Task: estimate the DFT (r2SCAN) result for tetragonal K2NiCl4 (P4/mmm) (remark: doubtful).
Answer: harmonic average of the effective mass of holes over crystal directions 5.441 m₀

Task: estimate the DFT-PBEsol result for tetragonal Cs2K2AuCl3 (P4/mmm).
Answer: B_0 15 GPa